formula & space group & case & theory & surface energy γ [J/m²] \\
\hline
MnCuSbO6 & P4_2nm, No. 102 & (100) face, top layer 3 O, then CuMnSb, pattern: 1 of 2 that end so & r2SCAN+U & 1.3 \\
Sr2CoP2O8 & P2_1/c, No. 14 & (010) face, top layer Sr, then O & r2SCAN+U & 0.6 \\
C24H18CuN2O8 & P-1 & (100) surface, ending in H (out of C2H2) over O, C, 2 H (out of CH2), half a plane of C, C (out of CH2), O, C2H (out of C2H2) and C2O & r2SCAN+rVV10 & 0.1 \\
Au3In2 & P-3m1 & (0001) surface, ending in In over Au & DFT (r2SCAN) & 0.7 \\
PtCa2O4 & Pbam, No. 55 & (100) face, top layer O, then O and Ca & DFT (r2SCAN) & 2.0 \\
Rb2AgNbS4 & Fddd & (011) surface, ending in Rb over S & r2SCAN+rVV10 & 0.2 \\
TbCuS2 & P21/c & (102) surface, ending in Cu over Tb & DFT (r2SCAN) & 0.5 \\
B2 RuHf & - & (100) face, top layer a half-occupied layer of Ru, then Hf & DFT (r2SCAN) & 2.7 \\